DFT results

| crystal | space group | case | method | density [g/cm^3] | mean NN distance [Å] | mean first-shell distance ⟨R⟩ for the Na site [Å] |
|---|---|---|---|---|---|---|
| NaInPCl | P2/m | at 3 GPa | PBEsol | 3.997 | 2.607 | 2.741 |